[PBEsol] orthorhombic BaSnO₃ (barium stannate) (Cmcm, orthorhombic): ω_max(Γ) of the simulation cell = 626.6 1/cm